Computed values

KLuTiO4 (Pnma) by DFT (r2SCAN) → energy of formation -3.2 eV per atom
4H polytype of SiC containing 10^17.9 Al dopant atoms/cm³ after growth at 2200 °C with anion share 1 by r2SCAN → log10 of the holes per cm³ 17.38, log10 of the compensating charge per cm³ 13.74, log10 of the solubility per cm³ 20.65, supersaturation -2.04 eV
Pb3Pd5Cs (P4/mmm) by DFT (r2SCAN) → energy of formation -0.3 eV per atom
CFI (SiO2) at 4 bar and 455 K, 10% SF6 in N2 by PBE-D4 → selectivity 141